Calculated properties

Q: What does r2SCAN+rVV10 give for Sc2CoSiGe in C2/m?
A: The density of states within about 0.2 eV of the Fermi level is 0.575 states/eV per atom.